tetragonal GaMnSc2C [P4/mmm] by DFT-r2SCAN => shear modulus G 86.2 GPa, Young's modulus (Y) 205 GPa, ν 0.19, calculated density 4.74 g/cm^3, incompressibility K 109 GPa, A_U 0.23
Sr2Pd4As3 [I-4m2] by DFT-r2SCAN => shear modulus G 32.6 GPa, Young's modulus (Y) 87.4 GPa, ν 0.34, calculated density 7.32 g/cm^3, incompressibility K 92.1 GPa, A_U 0.03
hexagonal In2CoHf6 [P-62m] by DFT-r2SCAN => shear modulus G 62.7 GPa, Young's modulus (Y) 160 GPa, ν 0.27, calculated density 12.1 g/cm^3, incompressibility K 118 GPa, A_U 0.22
hexagonal PdIr2Mg3Y3 [P-62m] by DFT-r2SCAN => shear modulus G 33.7 GPa, Young's modulus (Y) 90.1 GPa, ν 0.34, calculated density 7.38 g/cm^3, incompressibility K 91.4 GPa, A_U 0.34
24R-carborundum [R3m] by DFT-r2SCAN => shear modulus G 203 GPa, Young's modulus (Y) 469 GPa, ν 0.16, calculated density 3.22 g/cm^3, incompressibility K 228 GPa, A_U 0.13; vs measured: SiC (phase not stated): Poisson's ratio = 0.17 (single crystal), bulk modulus = 230.2 GPa (Birch-Murnaghan fit to 68.4 GPa with K0' = 4, diamond anvil cell compression); SiC (α (6H), P63mc): density = 3.2 g/cm³; SiC (α, P63mc): shear modulus = 200 GPa, Young's modulus = 490 GPa (single crystal, whisker, tensile modulus along whisker axis)
trigonal PtRu2Sc3 [P-3m1] by DFT-r2SCAN => shear modulus G 72.7 GPa, Young's modulus (Y) 189 GPa, ν 0.30, calculated density 8.87 g/cm^3, incompressibility K 157 GPa, A_U 0.10
hexagonal Al3PdSr2 [P63/mmc] by DFT-r2SCAN => shear modulus G 36.7 GPa, Young's modulus (Y) 90.4 GPa, ν 0.23, calculated density 4.45 g/cm^3, incompressibility K 54.6 GPa, A_U 0.13
rhombohedral Al9Sr5 [R-3m] by DFT-r2SCAN => shear modulus G 34.5 GPa, Young's modulus (Y) 82.7 GPa, ν 0.20, calculated density 3.20 g/cm^3, incompressibility K 46.0 GPa, A_U 0.25
orthorhombic Al2W3V3 [Pmm2] by DFT-r2SCAN => shear modulus G 97.2 GPa, Young's modulus (Y) 254 GPa, ν 0.31, calculated density 10.8 g/cm^3, incompressibility K 219 GPa, A_U 0.43
tetragonal ZnIrNiTa [I-4m2] by DFT-r2SCAN => shear modulus G 79.8 GPa, Young's modulus (Y) 215 GPa, ν 0.35, calculated density 14.9 g/cm^3, incompressibility K 238 GPa, A_U 2.8
monoclinic PdCoY3 [P21/m] by DFT-r2SCAN => shear modulus G 19.6 GPa, Young's modulus (Y) 52.9 GPa, ν 0.35, calculated density 5.96 g/cm^3, incompressibility K 54.6 GPa, A_U 1.3
trigonal NiGeTeO6 [P-31c] by r²SCAN+U => shear modulus G 82.5 GPa, Young's modulus (Y) 211 GPa, ν 0.28, calculated density 6.19 g/cm^3, incompressibility K 150 GPa, A_U 0.48
monoclinic Sn5Ru2Sc4 [P2/m] by DFT-r2SCAN => shear modulus G 44.7 GPa, Young's modulus (Y) 114 GPa, ν 0.27, calculated density 6.90 g/cm^3, incompressibility K 82.0 GPa, A_U 0.08
cubic Ga2Ni [Fm-3m] by DFT-r2SCAN => shear modulus G 44.0 GPa, Young's modulus (Y) 118 GPa, ν 0.34, calculated density 7.39 g/cm^3, incompressibility K 123 GPa, A_U 0.10
tetragonal HgFr2Cl4 [I4/mmm] by r²SCAN+rVV10 => shear modulus G 5.1 GPa, Young's modulus (Y) 14.2 GPa, ν 0.39, calculated density 5.34 g/cm^3, incompressibility K 20.2 GPa, A_U 5.4
tetragonal RhRu3Y2Si4 [P-4m2] by DFT-r2SCAN => shear modulus G 92.9 GPa, Young's modulus (Y) 234 GPa, ν 0.26, calculated density 7.02 g/cm^3, incompressibility K 160 GPa, A_U 0.18